ScRhZn3Cd (R3m) was studied in HSE12 (remark: doubtful: it includes the strain energy of another functional's geometry), where its ΔH_mix relative to ScRhZn4 (F-43m) and ScRhCd4 (F-43m) equals 36.07 meV per atom.